First-principles data

| Compound | System | Functional | Remark | +1/0 trap level above the germanium valence band edge [eV] | 0/-1 trap level above the germanium valence band edge [eV] | -3/-4 trap level above the germanium valence band edge [eV] |
|---|---|---|---|---|---|---|
| germanium vacancy close to the Ge(001)/GeO₂ interface | 8.4 Å into the Ge from interface 2, Ge coordination 4 | TASK | one site in one model; one charge is only metastable; not converged with the cell's size; the same calculation in HSE06 missed its lab check | -0.41 | -0.03 | 0.91 |